Calculated properties

trigonal ordered BeTe0.25Se0.75 (space group P3m1, No. 156) by r2SCAN+rVV10 → energy of formation -0.78 eV per atom